Simulation summary

| Crystal | Case | Functional | Remark | Result |
|---|---|---|---|---|
| Ru(0001), with a full layer of H in fcc hollows | reaction Ru(EtCp)2 → C14H17Ru* + H* (by C-H scission; Ru(EtCp)2 = bis(ethylcyclopentadienyl)ruthenium), 1.01 nm² cell | r2SCAN+rVV10 | not checked against measurements | ΔE, separated reactants → adsorbed products 0.66 eV |
| SiOCH, modeled as methylated amorphous SiO₂ with 2.8 Si-CH₃ and 1.4 OH per nm² | reaction O-H* + PCl3 → O-PCl2* + HCl, in-plane cell area 1.45 nm² | r2SCAN+rVV10 | not checked against measurements; one patch of a glass that a learned potential made; the slab may have a lower form | ΔE, separated reactants → adsorbed products -0.54 eV; overall energy change of reaction from isolated reactants to isolated products -0.27 eV; byproduct desorption energy, E_des 0.28 eV |
| elementary step Al(CH₃O)(CH₃)₂* + * → Al(CH₃O)(CH₃)* + CH₃* on Al-terminated Al₃Ta(110) | - | r2SCAN+rVV10//rev-vdW-DF2 | this method puts whole depositions too far uphill | reaction energy at infinite separation of the adsorbed species 0.34 eV |
| MoO₂Cl(a) → MoOCl(a) + O(a) on the Mo(110) surface with a preadsorbed oxygen density of 8.0 atoms/nm² | slab cell with a surface area of 1.12 nm² | rev-vdW-DF2 | this method puts whole depositions too far uphill; the layer rearranges into a higher form than its reference, and a lower one may exist | reaction energy at infinite separation of the adsorbed species -0.05 eV |
| bare W(110) slab | reaction ZrCp(NMe2)3 → Zr(C5H5)(NMe2)2* + NMe2* (ZrCp(NMe2)3 = (cyclopentadienyl)tris(dimethylamido)zirconium), in-plane cell area 1.13 nm² | optB88-vdW//r2SCAN+rVV10 | not checked against measurements | reaction energy before product desorption, relative to the separated reactants, with the surface annealed -3.76 eV |
| loss of one H atom from adsorbed CH₂C(C)OH to the Ir(211) surface, leaving CHC(C)OH* and H* | - | RPBE//rev-vdW-DF2 | not checked against measurements | reaction energy at infinite separation of the adsorbed species -0.88 eV |
| clean TiN(100) surface | reaction [C5H4N]* + MoCl5 → Cl* + [C5H4N]MoCl4* at a full inhibitor layer of pyridine (bound by pyridine → C5H4N* + ½ H2; 4.5 per nm²), less one molecule per cell,, in-plane cell area 1.78 nm² | rev-vdW-DF2//r2SCAN+rVV10 | not checked against measurements; in the adsorbed product the ligand only bridges to the surface; other bonds change too | ΔE, separated reactants → adsorbed products -1.36 eV |
| the reaction SiHBr2* → SiBr2* + H* on Si-terminated ZrSi2(021) (axes c < a < b) | - | rev-vdW-DF2 | not checked against measurements | reaction energy at infinite separation of the adsorbed species -0.41 eV |
| otherwise H-terminated 4H-SiC(0001) with bilayer steps | reaction SiH2(g) → SiH2* (addition to dangling bonds; the Si atom bridges the two sites) at two neighbouring atoms of a step's edge (bare C and bare C), in-plane supercell area 2.62 nm² | ωB97M-V//r2SCAN+rVV10 | not checked against measurements; a structure isn't fully relaxed | energy of reaction, from isolated reactants to product -4.32 eV |
| elementary step CNH₂* + * → NH₂* + C* on Rh(111) | - | r2SCAN+rVV10//rev-vdW-DF2 | not checked against measurements; the slab's lower magnetic state isn't used | reaction energy at infinite separation of the adsorbed species 0.15 eV |
| the reaction CCCHCCHO* + O* → CCCHCCO* + OH* on Cu(111) | - | r2SCAN+rVV10//rev-vdW-DF2 | not checked against measurements | reaction energy at infinite separation of the adsorbed species 0.05 eV |
| the reaction CH3CHCH2* → CH3CHCH* + H* on Si-terminated NbSi2(10-12) | - | rev-vdW-DF2 | not checked against measurements | reaction energy at infinite separation of the adsorbed species -0.26 eV |